Simulation summary

DFT (LDA) predicts that Mo2N7W5 (P-6m2, hexagonal) (+3% shear, axes [0001] and [11-20]) has a density of states within about 0.4 eV of the Fermi energy of 0.518 states/eV per atom.
GFN1-xTB (tight binding) gives CGeSi2 (P3m1, trigonal) (4 GPa) a V/N of 16 Å^3/atom.